[TM] Ca3Mg7In4 (P-1): mean density of states in a window of roughly ±0.4 eV centred on E_F = 0.478 states/eV per atom
[mTASK] ScTaO4 (Pmn2_1): calculated bandgap = 5.67 eV
[PET-MAD-S 1.6 (machine-learned potential)] Al2S3 (R-3c): bulk modulus B_0 = 108 GPa
[HSE] Co5Ga4Ge (P4/mmm), (110) surface, 8.0 Å film: mean density of states in a window of roughly ±0.2 eV centred on E_F = 0.181 states/eV per atom, spin polarization near E_F = 35.90 %, largest atomic spin magnetic moment = 1.809 Bohr magnetons
[HISS] RbCdGeAs2 (P-1), (001) face, 12.2 Å film: calculated bandgap = 1.87 eV
[HSEsol] Ga2Al2P3As (Cmm2): calculated bandgap = 1.85 eV
[DFT-LDA] Ti2NbMoSe8 (P1): mean density of states in a window of roughly ±0.4 eV centred on E_F = 0.550 states/eV per atom
[HSE] NiGeO3 (R-3): volume per atom = 9.6 Å³ per atom
[GGA-PBEsol] Sr2SnSb2 (P4/mbm), Sb_Sn^× center, 30-atom cell: mean density of states in a window of roughly ±0.4 eV centred on E_F = 0.517 states/eV per atom
[GGA-PBEsol] orthorhombic LaTiO3, (100) face, 8.4 Å film (remark: doubtful: this method may have relaxed the cell to another structure than the given one): mean density of states in a window of roughly ±0.2 eV centred on E_F = 0.481 states/eV per atom
[r²SCAN] CuSnBi (F-43m), V_Cu^× center, 24-atom cell: average outward relaxation of the first-neighbor shell around the defect = -0.040 Å, maximum change in position of a host atom = 0.127 Å
[GGA-PBEsol] Tl2InTiCl6 (R-3), Mn_Ti center, 1 in 4: energy of substitution = 1.67 eV
[r²SCAN+D3(BJ)-ATM] CsInBr3 (R-3), Ge_In center (site 1 of 2), 1 in 6 (remark: doubtful: the moment doesn't fit the electron count, so bands are partly filled on this k-mesh): M_tot per cell = 0.556 Bohr magnetons, largest atomic spin magnetic moment = 0.069 Bohr magnetons
[r²SCAN+D3(BJ)] KLi2F3 (I4/mmm), (100) face, 7.5 Å film: electron affinity (EA) = 0.53 eV
[GW (G₀W₀@r²SCAN)] In3Ga5Se6S2 (P3m1), neutral S-on-Se antisite (site 1 of 6), 48-atom cell: calculated widest band gap in the vicinity of the Fermi level = 1.633 eV, calculated highest occupied to lowest unoccupied eigenvalue gap = 1.633 eV
[GGA-PBEsol] MgLaSc2Pd4 (R-3m): mean density of states in a window of roughly ±0.4 eV centred on E_F = 0.643 states/eV per atom